First-principles data

Task: estimate the r2SCAN+D3(BJ) result for trigonal AlAsSiS (P3m1).
Answer: me* 0.52 m_0

Task: estimate the rVV10 result for monoclinic C6H18Si2Se (C2/c).
Answer: me* 0.49 m_0

Task: estimate the DFT (LDA) result for rhombohedral RbLaS2 (R-3m).
Answer: me* 0.67 m_0

Task: estimate the SCAN result for orthorhombic Rb3SbO4 (Imm2).
Answer: me* 0.46 m_0

Q: What does DFT-PBEsol give for tetragonal YbH4N2 (I41/amd)?
A: The me* is 0.39 m_0.

Q: What does DFT-r2SCAN give for cubic Pb2AlNbO6 (Fm-3m) (uniaxial strain ε = -1.2% along [110]) (remark: doubtful)?
A: The me* is 0.65 m_0.

Task: estimate the DFT-r2SCAN result for hexagonal SrTa4O11 (P6322).
Answer: me* 1.70 m_0

Q: What does HISS give for Ag2UF6 (P-62m)?
A: The me* is 0.57 m_0.

Q: What does revTPSS give for HfSi3O8 (C2/m)?
A: The me* is 0.90 m_0.

Q: What does LDA (VWN) give for PbZrS3 (Pm-3m) (remark: doubtful)?
A: The me* is 0.25 m_0.

Q: What does r2SCAN+D3(BJ) give for tetragonal Mg2SnSiN4 (I-4)?
A: The me* is 0.27 m_0.

Q: What does DFT-HSE06 give for dolomite-type MgCdC2O6 (uniaxial strain ε = -1.5% along [11-20])?
A: The me* is 0.92 m_0.

Task: estimate the DFT-r2SCAN result for tetragonal SrCaCr2O8 (I-4m2).
Answer: me* 1.41 m_0

Q: What does DFT (LDA) give for NiAs-type MgTe (P63/mmc) (+2% uniaxial strain along [11-20])?
A: The me* is 0.28 m_0.

Task: estimate the TASK result for monoclinic PdNb2O6 (C2/m) (remark: doubtful).
Answer: me* 1.52 m_0

Q: What does r2SCAN+rVV10 give for monoclinic CF2OS (P21/c) (-2.25% equibiaxial strain in (010))?
A: The me* is 3.15 m_0.